Compound, Symmetry, Theory, Elastic constant (C45) [GPa], Elastic constant (C46) [GPa], Elastic constant (C56) [GPa]
C26H28CdN4O8, P-1, r2SCAN+rVV10, -3.4, -0.9, -0.7